Relaxed structures from a DFT study of interstitial O near the interface of Al2O3 on Ge(001)

They can include metastable forms and reference structures, such as a clean host or a free molecule. Learned potentials proposed many of the starting structures, and made any amorphous part.

A periodic cell (Al52Ge96H4O91), relaxed in r2SCAN:
243
Lattice="11.3521 0 0 0 11.3521 0 0.9681 0.4424 29.8057" pbc="T T T"
O 8.486 8.755 0.095
Ge 2.019 2.383 0.269
Ge 4.497 4.08 0.5
O 3.825 2.105 0.563
Ge 7.511 1.516 0.694
Ge 10.6 4.859 0.781
Ge 1.127 6.484 0.77
Ge 7.313 7.56 0.843
Ge 9.899 9.664 0.878
Ge 3.148 5.648 1.922
Ge 0.354 3.033 2.029
Ge 6.125 2.983 2.053
Ge 8.815 5.879 2.124
Ge 0.28 8.384 2.061
Ge 3.977 10.731 2.087
Ge 8.75 11.357 2.149
Ge 5.705 8.835 2.279
Ge 1.877 9.885 3.263
Ge 4.795 1.365 3.438
Ge 10.35 1.415 3.367
Ge 1.874 4.26 3.507
Ge 7.498 4.347 3.499
Ge 4.54 7.047 3.463
Ge 10.259 7.156 3.639
Ge 7.434 9.95 3.648
Ge 3.271 2.762 4.834
Ge 8.957 2.876 4.841
Ge 0.481 11.374 4.756
Ge 0.395 5.669 4.907
Ge 6.036 5.713 4.893
Ge 3.146 8.489 4.875
Ge 6.109 0.081 5.025
Ge 8.877 8.562 5.022
Ge 1.815 1.431 6.281
Ge 4.63 4.252 6.271
Ge 10.322 4.282 6.307
Ge 1.753 7.119 6.339
Ge 4.601 9.956 6.272
Ge 10.366 10.021 6.279
Ge 7.546 1.503 6.354
Ge 7.422 7.134 6.356
Ge 0.382 2.869 7.701
Ge 6.064 2.899 7.725
Ge 3.209 5.689 7.694
Ge 8.883 5.707 7.709
Ge 0.348 8.565 7.728
Ge 6.009 8.582 7.727
Ge 3.214 11.369 7.706
Ge 8.956 11.425 7.736
Ge 4.63 1.46 9.125
Ge 1.781 4.301 9.133
Ge 7.474 4.314 9.133
Ge 4.598 7.147 9.108
Ge 10.267 7.146 9.148
Ge 1.773 9.988 9.112
Ge 7.463 10.007 9.117
Ge 10.329 1.495 9.16
Ge 3.166 2.852 10.541
Ge 6.052 5.76 10.49
Ge 3.164 8.564 10.507
Ge 0.399 11.425 10.531
Ge 8.871 2.899 10.553
Ge 0.361 5.739 10.557
Ge 8.84 8.577 10.555
Ge 6.075 11.443 10.563
Ge 4.616 4.334 11.835
Ge 4.563 10.016 11.878
Ge 10.277 10.058 11.893
Ge 1.749 1.46 12.032
Ge 7.487 1.511 12.03
Ge 10.304 4.29 11.965
Ge 1.746 7.216 11.98
Ge 7.395 7.16 11.977
Ge 5.976 2.988 13.325
Ge 3.223 5.73 13.255
Ge 8.877 5.732 13.332
Ge 5.912 8.623 13.315
Ge 11.664 8.715 13.355
Ge 3.194 11.371 13.408
Ge 9.003 11.469 13.419
Ge 11.602 2.813 13.463
Ge 1.837 4.28 14.632
Ge 7.392 10.064 14.599
Ge 4.678 1.45 14.749
Ge 10.223 7.27 14.692
Ge 7.469 4.313 14.775
Ge 4.489 7.183 14.754
Ge 1.655 10.131 14.914
Ge 10.14 1.612 15.142
Ge 11.792 5.842 15.826
Ge 6.492 0.468 15.984
Ge 6.273 6.049 15.983
Ge 8.581 8.552 16.026
Ge 3.121 2.767 16.103
Ge 2.777 8.341 16.141
Ge 7.926 2.481 16.359
Ge 0.567 0.437 16.551
O 7.477 7.227 16.671
O 1.495 7.048 16.818
H 11.066 5.143 16.988
O 1.762 1.909 17.083
O 6.35 3.165 17.35
O 9.097 9.499 17.372
H 6.015 11.494 17.385
O 3.562 9.131 17.451
O 3.562 3.565 17.634
O 5.755 5.867 17.706
O 8.68 2.35 18.039
O 11.68 11.013 18.07
O 6.452 9.16 18.163
Al 5.213 4.245 18.377
Al 1.808 3.167 18.549
Al 6.571 7.36 18.532
Al 0.962 6.778 18.574
Al 4.762 9.195 18.669
O 1.649 5.106 18.791
Al 7.01 2.443 18.95
O 11.376 3.078 18.961
Al 8.313 9.39 18.968
O 5.728 1.317 19.185
O 1.231 8.349 19.172
O 10.717 6.233 19.314
O 8.107 7.595 19.376
Al 11.656 9.799 19.368
Al 9.829 2.244 19.517
O 5.033 7.704 19.564
O 6.57 3.982 19.714
O 4.329 4.815 19.801
O 10.021 9.192 19.829
O 4.417 10.425 19.892
Al 11.163 4.6 20.011
O 7.656 10.684 20.01
O 2.457 3.039 20.198
Al 5.976 11.332 20.183
O 8.06 1.919 20.318
Al 2.674 4.953 20.312
Al 9.746 7.46 20.31
O 10.207 0.721 20.53
O 9.724 3.766 20.658
O 1.311 10.73 20.673
Al 5.58 4.468 21.114
O 2.91 6.612 21.051
Al 3.053 10.52 21.051
Al 8.474 0.349 21.323
O 1.02 4.993 21.264
Al 4.478 7.538 21.252
Al 11.566 0.474 21.62
Al 8.35 3.158 21.576
O 5.604 6.164 21.686
O 11.124 7.417 21.707
Al 2.672 2.428 21.844
O 8.722 7.024 21.8
Al 1.354 6.645 21.901
O 6.228 11.584 21.948
O 3.405 0.699 21.978
O 4.508 3.35 22.035
O 3.459 9.041 21.975
O 6.195 8.561 22.088
O 0.909 1.936 22.28
O 7.208 4.247 22.322
Al 7.019 7.026 22.265
O 8.747 1.704 22.546
O 8.434 10.381 22.658
Al 4.872 0.668 23.013
Al 9.977 7.175 23.034
Al 6.704 9.905 23.106
O 11.213 10.935 23.132
O 2.51 3.296 23.466
O 1.704 6.726 23.558
Al 3.798 9.149 23.729
Al 4.228 3.52 23.781
O 5.064 10.448 23.829
O 7.323 6.488 23.937
Al 9.694 10.313 23.939
Al 0.817 2.756 23.988
Al 7.047 4.627 24.082
O 10.314 5.858 24.194
O 9.93 8.529 24.159
O 4.787 1.893 24.267
Al 8.802 1.876 24.254
O 4.413 7.686 24.331
O 10.225 2.943 24.366
O 5.234 4.828 24.5
Al 0.988 10.974 24.535
O 7.324 2.804 24.567
O 2.543 10.107 24.619
Al 12.064 6.004 24.689
O 7.073 9.155 24.841
O 1.24 1.306 25.014
O 8.985 11.619 24.983
O 12.113 4.303 25.115
Al 9.879 4.452 25.329
Al 4.84 6.418 25.38
Al 7.573 7.495 25.374
O 8.105 4.768 25.638
O 11.182 10.133 25.584
Al 10.628 8.351 25.914
Al 5.161 1.534 25.998
O 11.939 7.128 26.046
O 6.544 0.42 26.14
Al 7.28 3.294 26.327
Al 6.381 10.022 26.281
O 3.674 0.688 26.409
O 8.973 7.697 26.411
Al 3.2 10.255 26.352
O 6.272 6.888 26.464
O 2.67 3.217 26.607
O 3.626 6.055 26.599
Al 2.062 1.541 26.678
Al 8.361 11.727 26.727
O 5.644 3.007 26.802
O 8.469 2.187 26.927
Al 12.146 3.915 26.889
O 10.352 4.081 26.995
O 2.667 8.654 26.963
O 4.828 9.682 26.961
Al 2.015 7.007 27.204
O 1.657 11.102 27.232
O 7.867 10.026 27.342
Al 11.241 10.621 27.44
O 11.91 2.251 27.491
Al 3.24 4.586 27.486
O 9.96 0.442 27.573
O 10.644 8.968 27.648
O 1.563 5.276 27.683
Al 10.104 2.318 27.757
Al 8.918 8.709 27.958
Al 6.329 6.785 28.283
H 4.983 0.584 28.383
Al 3.853 8.694 28.404
O 6.292 5.133 28.894
O 2.463 7.414 28.935
O 7.902 7.524 28.916
O 5.153 7.753 29.026
Al 2.118 11.139 29.005
O 2.622 1.447 29.093
O 3.6 4.28 29.191
H 11.031 4.914 29.226
O 11.766 10.794 29.314
O 3.332 10.041 29.407
O 9.678 2.635 29.451
O 7.222 1.067 29.557
Ge 5.473 0.881 29.773

A periodic cell (Al52Ge96H4O91, charge -1, net moment 1 μB), relaxed in r2SCAN:
243
Lattice="11.3521 0 0 0 11.3521 0 0.9681 0.4424 29.8057" pbc="T T T"
O 6.403 0.178 0.015
O 8.592 8.66 0.121
Ge 4.103 4.196 0.174
O 3.955 2.445 0.584
Ge 5.099 10.416 0.573
Ge 7.484 1.392 0.757
Ge 2.309 1.701 0.767
Ge 10.769 4.707 0.796
Ge 1.196 6.43 0.759
Ge 7.561 7.311 0.837
Ge 9.948 9.639 0.893
Ge 0.537 2.925 2.015
Ge 3.217 5.656 1.979
Ge 6.073 2.903 2.081
Ge 8.972 5.696 2.111
Ge 0.337 8.355 2.07
Ge 5.995 8.668 2.076
Ge 3.383 11.345 2.087
Ge 8.875 11.376 2.227
Ge 10.441 1.468 3.433
Ge 4.603 7.133 3.398
Ge 1.837 9.89 3.366
Ge 4.724 1.448 3.542
Ge 1.899 4.269 3.539
Ge 7.514 4.28 3.483
Ge 10.276 7.132 3.622
Ge 7.465 9.941 3.601
Ge 6.076 5.742 4.843
Ge 0.47 11.363 4.842
Ge 3.282 2.846 4.945
Ge 8.98 2.87 4.876
Ge 0.408 5.676 4.918
Ge 3.198 8.511 4.87
Ge 8.885 8.555 5.009
Ge 6.081 11.39 4.98
Ge 1.831 1.442 6.325
Ge 7.531 1.474 6.323
Ge 4.672 4.326 6.302
Ge 10.345 4.285 6.332
Ge 1.791 7.126 6.327
Ge 4.617 9.953 6.301
Ge 10.35 10.01 6.309
Ge 7.445 7.129 6.353
Ge 0.394 2.871 7.733
Ge 6.085 2.905 7.714
Ge 3.23 5.719 7.723
Ge 8.903 5.71 7.72
Ge 0.374 8.564 7.726
Ge 6.03 8.57 7.736
Ge 3.237 11.378 7.731
Ge 8.935 11.417 7.743
Ge 4.651 1.477 9.134
Ge 1.8 4.31 9.148
Ge 7.493 4.311 9.136
Ge 4.612 7.164 9.136
Ge 1.785 9.993 9.12
Ge 7.465 10.002 9.135
Ge 10.322 1.494 9.164
Ge 10.29 7.151 9.152
Ge 6.064 5.755 10.497
Ge 3.172 8.577 10.525
Ge 0.402 11.427 10.533
Ge 3.182 2.859 10.553
Ge 8.88 2.9 10.566
Ge 0.376 5.744 10.569
Ge 8.858 8.578 10.562
Ge 6.085 11.451 10.574
Ge 4.63 4.337 11.849
Ge 4.57 10.029 11.892
Ge 10.289 10.061 11.902
Ge 1.756 1.464 12.033
Ge 7.498 1.513 12.043
Ge 10.316 4.294 11.972
Ge 1.757 7.221 11.992
Ge 7.409 7.16 11.979
Ge 5.986 2.99 13.337
Ge 3.234 5.734 13.265
Ge 8.887 5.734 13.339
Ge 5.923 8.626 13.316
Ge 11.673 8.719 13.365
Ge 3.198 11.38 13.418
Ge 9.015 11.471 13.428
Ge 11.612 2.816 13.468
Ge 1.847 4.281 14.639
Ge 7.401 10.065 14.602
Ge 10.231 7.272 14.7
Ge 4.685 1.454 14.76
Ge 7.479 4.317 14.783
Ge 4.5 7.189 14.761
Ge 1.662 10.135 14.922
Ge 10.15 1.615 15.147
Ge 11.801 5.843 15.83
Ge 6.503 0.469 15.987
Ge 6.279 6.05 15.99
Ge 8.586 8.552 16.031
Ge 3.129 2.769 16.112
Ge 2.784 8.345 16.146
Ge 7.939 2.482 16.359
Ge 0.572 0.439 16.555
O 7.484 7.227 16.677
O 1.504 7.048 16.822
H 11.074 5.142 16.991
O 1.767 1.911 17.092
O 6.356 3.173 17.35
O 9.095 9.505 17.376
H 6.032 11.489 17.389
O 3.559 9.137 17.462
O 3.568 3.566 17.642
O 5.756 5.87 17.712
O 8.685 2.353 18.042
O 11.678 11.017 18.075
O 6.448 9.159 18.164
Al 5.216 4.246 18.384
Al 6.567 7.362 18.539
Al 1.81 3.168 18.555
Al 0.966 6.777 18.577
Al 4.761 9.197 18.677
O 1.655 5.106 18.789
Al 7.013 2.448 18.949
O 11.376 3.079 18.964
Al 8.312 9.392 18.971
O 5.729 1.321 19.177
O 1.226 8.351 19.17
O 10.717 6.231 19.311
O 8.108 7.597 19.373
Al 11.655 9.802 19.372
Al 9.829 2.242 19.522
O 5.03 7.707 19.571
O 6.568 3.982 19.716
O 4.33 4.81 19.809
O 10.02 9.193 19.832
O 4.417 10.434 19.893
Al 11.159 4.599 20.014
O 7.652 10.688 20.006
O 2.457 3.038 20.204
Al 5.973 11.342 20.183
O 8.06 1.92 20.317
Al 2.674 4.953 20.315
Al 9.748 7.46 20.308
O 10.206 0.721 20.531
O 9.723 3.764 20.662
O 1.311 10.735 20.673
O 2.907 6.615 21.048
Al 5.58 4.46 21.125
Al 3.053 10.528 21.055
Al 8.464 0.347 21.327
O 1.019 4.99 21.258
Al 4.477 7.54 21.264
Al 11.565 0.478 21.624
Al 8.351 3.152 21.583
O 5.604 6.162 21.682
O 11.124 7.412 21.705
O 8.722 7.016 21.787
Al 2.671 2.432 21.856
Al 1.352 6.637 21.904
O 6.232 11.603 21.943
O 3.408 0.704 21.98
O 4.505 3.342 22.048
O 3.455 9.046 21.972
O 6.202 8.562 22.072
O 0.91 1.938 22.283
O 7.202 4.241 22.317
Al 7.02 7.023 22.259
O 8.74 1.696 22.546
O 8.432 10.377 22.653
Al 4.878 0.677 23.018
Al 9.969 7.164 23.029
Al 6.706 9.894 23.11
O 11.213 10.943 23.131
O 2.503 3.3 23.475
O 1.712 6.688 23.555
Al 3.796 9.16 23.728
Al 4.223 3.511 23.802
O 5.069 10.449 23.813
O 7.331 6.481 23.923
Al 9.697 10.314 23.938
Al 0.812 2.746 24.005
Al 7.042 4.621 24.082
O 9.921 8.529 24.137
O 10.305 5.844 24.175
O 4.776 1.882 24.287
Al 8.785 1.863 24.258
O 4.433 7.687 24.278
O 10.21 2.919 24.358
O 5.231 4.832 24.485
Al 0.984 10.985 24.545
O 7.315 2.799 24.558
O 2.541 10.114 24.614
Al 12.055 5.989 24.687
O 7.062 9.144 24.832
O 1.239 1.309 25.032
O 8.958 11.603 24.977
O 12.06 4.287 25.117
Al 9.882 4.432 25.323
Al 4.816 6.424 25.355
Al 7.561 7.482 25.365
O 8.104 4.759 25.628
O 11.161 10.141 25.567
Al 10.61 8.361 25.889
Al 5.148 1.527 26.035
O 11.914 7.153 25.999
O 6.524 0.398 26.159
Al 7.273 3.29 26.327
Al 6.365 10.001 26.28
O 3.665 0.686 26.44
O 6.259 6.871 26.448
O 8.966 7.689 26.387
Al 3.184 10.26 26.358
O 3.531 6.076 26.488
O 2.619 3.23 26.6
Al 2.059 1.548 26.735
Al 8.341 11.701 26.727
O 5.635 3.022 26.777
O 8.437 2.157 26.925
Al 12.104 3.889 26.904
O 4.804 9.642 26.922
O 10.31 4.042 26.999
O 2.626 8.662 26.954
Al 1.968 7.019 27.172
O 1.644 11.096 27.228
O 7.858 9.99 27.334
Al 3.162 4.634 27.443
Al 11.236 10.616 27.448
O 11.875 2.227 27.512
O 9.937 0.415 27.568
O 1.476 5.308 27.615
O 10.641 8.961 27.622
Al 10.066 2.287 27.775
Al 8.926 8.686 27.948
Al 6.378 6.763 28.278
Al 3.82 8.643 28.39
O 6.383 5.133 28.932
O 2.446 7.394 28.916
O 7.973 7.468 28.903
O 5.155 7.715 28.971
H 5.648 10.338 29.031
Al 2.135 11.121 28.999
O 2.647 1.428 29.091
O 3.574 4.63 29.092
H 11.129 4.789 29.266
O 11.771 10.78 29.309
O 3.287 9.966 29.419
O 9.563 2.562 29.453

A periodic cell (Al52Ge96H4O91, charge -2), relaxed in r2SCAN:
243
Lattice="11.3521 0 0 0 11.3521 0 0.9681 0.4424 29.8057" pbc="T T T"
O 8.504 8.622 0.078
Ge 5.058 10.49 0.414
Ge 2.024 1.8 0.504
Ge 7.545 1.344 0.704
Ge 10.66 4.818 0.71
Ge 1.296 6.344 0.784
Ge 7.429 7.282 0.782
Ge 9.909 9.512 0.863
Ge 5.912 2.929 1.634
Ge 3.354 5.396 1.837
Ge 3.334 0.208 1.862
Ge 0.325 2.96 1.916
Ge 5.816 8.672 1.944
Ge 8.883 5.778 2.082
Ge 0.331 8.3 2.052
Ge 8.834 11.285 2.177
Ge 1.742 10.053 3.206
Ge 7.277 4.35 3.255
Ge 4.358 7.167 3.285
Ge 10.278 1.509 3.363
Ge 4.611 1.619 3.361
Ge 1.768 4.326 3.424
Ge 7.304 9.937 3.492
Ge 10.185 7.179 3.61
Ge 8.756 2.934 4.715
Ge 5.915 5.837 4.707
Ge 0.356 0.099 4.759
Ge 5.959 0.137 4.814
Ge 3.143 2.926 4.847
Ge 3.077 8.652 4.751
Ge 0.294 5.698 4.866
Ge 8.755 8.616 4.946
Ge 7.398 1.53 6.229
Ge 10.179 4.318 6.226
Ge 4.562 4.395 6.206
Ge 1.687 7.211 6.221
Ge 4.508 10.054 6.199
Ge 10.244 10.071 6.232
Ge 1.741 1.493 6.254
Ge 7.33 7.154 6.268
Ge 0.271 2.923 7.638
Ge 5.968 2.966 7.639
Ge 3.132 5.8 7.634
Ge 5.931 8.641 7.635
Ge 8.829 0.131 7.664
Ge 8.79 5.754 7.66
Ge 0.269 8.615 7.657
Ge 3.14 11.44 7.679
Ge 4.552 1.537 9.087
Ge 10.229 1.544 9.103
Ge 1.692 4.377 9.06
Ge 7.392 4.355 9.085
Ge 4.525 7.231 9.064
Ge 10.192 7.198 9.096
Ge 1.692 10.038 9.066
Ge 7.372 10.054 9.069
Ge 5.974 5.816 10.445
Ge 3.083 2.929 10.497
Ge 8.799 2.951 10.523
Ge 11.643 5.798 10.522
Ge 3.092 8.628 10.481
Ge 8.774 8.634 10.515
Ge 6 11.503 10.525
Ge 11.664 11.477 10.486
Ge 4.548 4.391 11.812
Ge 10.242 4.339 11.943
Ge 7.337 7.205 11.942
Ge 4.5 10.071 11.861
Ge 10.217 10.106 11.879
Ge 1.676 1.514 11.994
Ge 7.426 1.556 12.008
Ge 1.688 7.263 11.961
Ge 5.928 3.047 13.304
Ge 3.168 5.777 13.251
Ge 8.816 5.777 13.32
Ge 5.861 8.665 13.297
Ge 11.617 8.764 13.349
Ge 3.134 11.432 13.389
Ge 8.941 11.512 13.416
Ge 11.547 2.862 13.458
Ge 1.796 4.316 14.643
Ge 7.338 10.098 14.604
Ge 4.64 1.503 14.728
Ge 10.178 7.311 14.685
Ge 7.445 4.326 14.785
Ge 4.465 7.208 14.757
Ge 1.633 10.162 14.924
Ge 10.115 1.63 15.159
Ge 11.754 5.887 15.832
Ge 6.442 0.508 15.987
Ge 6.253 6.066 16.003
Ge 8.546 8.593 16.035
Ge 3.106 2.809 16.123
Ge 2.772 8.368 16.159
Ge 7.933 2.485 16.409
Ge 0.562 0.458 16.584
O 7.457 7.253 16.685
O 1.484 7.066 16.829
H 11.038 5.196 17.006
O 1.757 1.94 17.115
O 6.408 3.179 17.398
O 9.091 9.527 17.38
H 5.92 11.52 17.37
O 3.58 9.131 17.475
O 3.598 3.559 17.661
O 5.765 5.872 17.737
O 8.715 2.329 18.103
O 11.707 11.025 18.108
O 6.47 9.181 18.197
Al 5.256 4.242 18.424
Al 1.827 3.168 18.603
Al 0.993 6.76 18.596
Al 6.595 7.377 18.557
Al 4.779 9.201 18.701
O 1.706 5.1 18.807
Al 7.071 2.448 19.017
O 11.396 3.08 19.035
Al 8.351 9.406 19.001
O 5.792 1.313 19.201
O 1.262 8.337 19.186
O 10.751 6.209 19.341
O 8.143 7.605 19.386
Al 11.705 9.798 19.403
Al 9.856 2.226 19.614
O 5.064 7.709 19.593
O 6.613 3.987 19.752
O 10.066 9.188 19.83
O 4.366 4.758 19.861
O 4.453 10.443 19.916
Al 11.18 4.593 20.09
O 7.705 10.686 20.06
Al 6.024 11.332 20.21
O 2.484 3.025 20.251
Al 2.711 4.948 20.345
Al 9.796 7.46 20.323
O 8.101 1.928 20.412
O 10.227 0.726 20.648
O 1.357 10.727 20.71
O 9.768 3.751 20.767
O 2.97 6.608 21.062
Al 3.104 10.526 21.097
Al 5.629 4.414 21.18
O 1.071 5.008 21.292
Al 4.546 7.523 21.299
Al 8.439 0.351 21.456
Al 11.61 0.452 21.7
Al 8.409 3.124 21.705
O 5.664 6.129 21.682
O 11.192 7.434 21.703
O 8.803 6.967 21.794
Al 2.728 2.407 21.905
Al 1.419 6.667 21.919
O 3.48 0.683 22.038
O 3.516 9.035 21.984
O 6.31 11.631 21.961
O 4.569 3.275 22.105
O 6.282 8.519 22.084
Al 7.093 6.967 22.259
O 0.981 1.902 22.351
O 7.219 4.179 22.4
O 8.702 1.695 22.712
O 8.484 10.346 22.73
Al 10.064 7.121 23.041
Al 4.966 0.661 23.07
Al 6.783 9.806 23.179
O 11.291 10.909 23.203
O 2.575 3.26 23.532
O 1.797 6.756 23.566
Al 3.858 9.123 23.74
O 5.15 10.408 23.819
Al 4.291 3.449 23.866
O 7.397 6.42 23.901
Al 9.775 10.276 24.015
Al 0.9 2.678 24.1
O 10.497 5.802 24.148
Al 7.116 4.569 24.177
O 4.488 7.623 24.217
O 9.989 8.47 24.16
O 4.867 1.836 24.397
O 10.311 2.876 24.432
Al 8.801 1.885 24.455
O 5.283 4.756 24.565
Al 1.064 10.943 24.631
Al 0.882 5.956 24.712
O 2.622 10.061 24.652
O 7.31 2.831 24.816
O 7.134 9.067 24.862
O 9.034 11.567 25.047
O 1.355 1.256 25.122
O 0.851 4.262 25.2
Al 10.078 4.429 25.35
Al 4.771 6.362 25.338
Al 7.605 7.378 25.358
O 8.329 4.809 25.572
O 11.204 10.056 25.59
Al 10.661 8.24 25.915
Al 5.288 1.439 26.134
O 11.982 7.022 26.097
O 6.638 11.668 26.223
O 3.392 5.95 26.345
O 6.252 6.776 26.346
Al 6.485 9.912 26.331
O 9.006 7.593 26.381
Al 3.274 10.171 26.389
O 3.788 0.604 26.542
O 2.794 3.176 26.736
Al 7.533 3.531 26.655
Al 8.438 11.654 26.796
Al 2.197 1.476 26.92
O 8.607 2.141 26.896
O 4.903 9.56 26.909
Al 0.934 3.86 26.996
O 10.472 4.044 27.048
O 2.752 8.555 26.989
O 5.855 2.788 27.195
Al 2.078 6.913 27.225
O 1.704 10.939 27.208
O 7.962 9.91 27.372
Al 11.274 10.501 27.45
O 11.98 2.191 27.542
O 10.681 8.842 27.636
O 10.036 11.712 27.621
Al 3.384 4.571 27.662
Al 10.202 2.254 27.788
O 1.686 5.173 27.916
Al 8.958 8.54 27.965
O 7.289 4.65 28.121
Al 6.371 6.406 28.131
O 4.955 5.192 28.255
Al 4.02 8.517 28.391
H 5.589 10.516 28.842
Ge 5.803 3.71 28.879
O 2.661 7.266 28.942
O 8.028 7.257 28.874
O 5.445 7.683 28.899
O 2.521 1.183 28.983
Al 2.164 10.847 28.983
H 10.938 4.957 29.2
O 3.842 3.442 29.318
O 11.804 10.589 29.295
O 3.413 9.817 29.438
O 9.681 2.518 29.46
O 7.355 0.697 29.661
